HfO₂ on SiO₂ on Si(001) (model 2), added F atom (bonded to 1 Si at 1.59 Å; 0.7 Å into the amorphous SiO2 from the Si/SiO2 interface at the channel's lower face) at a Si dangling bond (backed by two Si and one O) with added F (charge 0; at the Si/SiO2 interface at the channel's lower face) in a stack | DFT-HSE06 (remark: one small model of the interface) | IAO partial charge on F in the ground state: -0.53 e